First-principles data

According to r2SCAN+rVV10, a-Al0.49Si0.28B0.23O1.09N0.36 (remark: a learned potential made the glass) has a ρ of 2.694 g cm⁻³, a tensile modulus of 123.408 GPa, an avg. CN of cations of 3.935, a mean nearest-neighbour bond distance of 1.706 Å and a formation energy relative to the pure elements of -2.455 eV per atom. At the DFT (r2SCAN) level, a-Si0.68Y0.19La0.13O1.14N0.47 (remark: a learned potential made the glass) shows a computed bandgap with tail states of 3.450 eV. At the r2SCAN+rVV10 level, amorphous Si67La33 oxide (remark: a learned potential made the glass) shows a ρ of 3.910 g cm⁻³, a tensile modulus of 73.095 GPa, an avg. CN of cations of 5.051, a mean nearest-neighbour bond distance of 2.049 Å and a formation energy relative to the pure elements of -3.262 eV per atom. According to hybrid DFT (HSE06), a Se_Zr center in a-Zr0.3333O0.6667 (site-averaged) (remark: this method failed its lab check; a learned potential made the glass) has a (2+/1+) thermodynamic transition level above the valence band edge of 2.10 eV, a (2+/1+) thermodynamic transition level below the conduction band edge of 3.10 eV, a (1+/0) thermodynamic transition level above the valence band edge of 0.96 eV, a (1+/0) thermodynamic transition level below the conduction band edge of 4.25 eV, a (0/1-) thermodynamic transition level above the valence band edge of 3.82 eV and a (0/1-) thermodynamic transition level below the conduction band edge of 1.39 eV.